| Crystal | Space group | Functional | Result |
|---|---|---|---|
| Ce2UOs3 | R-3m | r²SCAN | formation energy per atom -0.32 eV per atom |
| NdNiSi2 | Cmcm | r²SCAN | D(E_F) 0.40 per eV per atom |
| hexagonal CrHfSi | P-62m | r²SCAN | cell volume per atom 15.6 Å³/atom |
| cubic AlRhRuTa | F-43m | r²SCAN | n(Al 3p) per atom summed over filled states 2.2; occupied Al 3p band center relative to the Fermi level -4.45 eV |